Calculated properties

compound; symmetry; method; other spins edge below the valence band top [eV]; other spins edge above the conduction band bottom [eV]
Rb2CoRh2S4; Fmmm; DFT (r2SCAN); 0.27; 0.36
Sr6Fe5O15; P1; r2SCAN+U; 0.04; 0.12
C12H12Cl2CuN4O10; P-1; r2SCAN+rVV10; 0.46; 0.48
Cr2V2OF6; Fd-3m; r2SCAN+U; 0.33; 1.29
C12H20CuN10O6; P-1; r2SCAN+rVV10; 0.28; 1.16
VSb2F8; C2/c; r2SCAN+U; 3.24; 0.07
Li6Fe5O12; C2; r2SCAN+U; 0.38; 1.06
Li4RhO4; P-1; DFT (r2SCAN); 0.28; 1.97
Rb3Gd(PO4)2; P-3m1; DFT (r2SCAN); 0.04; 0.80
KPuVBr6; P-31c; r2SCAN+U; 1.66; 1.70
Eu(SO4)(OH); P2_1/c; DFT (r2SCAN); 0.14; 3.89
C12H18Mn3N4O18; P-1; r2SCAN+U+rVV10; 0.30; 0.01
Cs2KPuCl6; P2_1/c; r2SCAN+U; 1.99; 1.68
Rb2Pu2ZrSe6; C2/m; r2SCAN+rVV10; 1.28; 0.47
CeMn(PO4)2; P-3m1; r2SCAN+U; 0.96; 0.18
Np2CmO6; C2; r2SCAN+U; 1.70; 0.87
Gd3WO6Cl3; P63/m; DFT (r2SCAN); 0.13; 0.07
Na2CoV2O4F6·2H2O; P2_1/c; r2SCAN+U; 0.38; 0.02
Li2USnCl8; P-1; r2SCAN+U; 0.14; 1.01
ZnTiW(PO4)3; R3c; r2SCAN+U; 2.70; 0.19
SrV6O11; P21/m; r2SCAN+U; 0.16; 0.73
AmGeF7; P2_1; DFT (r2SCAN); 3.46; 2.57
NiCoTeO6; P42nm; r2SCAN+U; 0.27; 1.41
CaLaCrMoO6; Pc; r2SCAN+U; 0.69; 0.45